Simulation summary

Formula  Symmetry  Theory  Enthalpy of formation [eV per atom]  observed
Au2C2Ta3  R-3m, No. 166  r²SCAN  -0.49  -
DyYF6  P321  r²SCAN  -4.49  -
Ti5Si3  P63/mcm  r²SCAN  -0.80  formation enthalpy -138.6 kcal/mol (298 K)
CuMgNaS4Sn  Pc, No. 7  HSE06  -0.90  -
Mg3IrO6  Ia-3  r²SCAN  -2.06  -
CoMnTi  Imma, No. 74  r²SCAN  -0.26  -
Ba2KMo2O12Re  C2/c, No. 15  r²SCAN  -2.52  -
Au2MoNb2Re  P4mm, No. 99  r²SCAN  -0.05  -